Cr$_3$O$_8$Rb in C2/m, monoclinic / r2SCAN+U / elastic constant (C46) 1.7 GPa
IrRhTe$_4$ in P2/m, monoclinic / r2SCAN+rVV10 / volume 24.2 Å³ per atom
La2Co2P2N in C2/m / r2SCAN / resistivity times mean free path along worst axis 29.0 ×10⁻¹⁶ Ω m² / spin polarisation of current 32 %
ZrTi2Rh in P4/mmm / r2SCAN / formation energy -0.41 eV per atom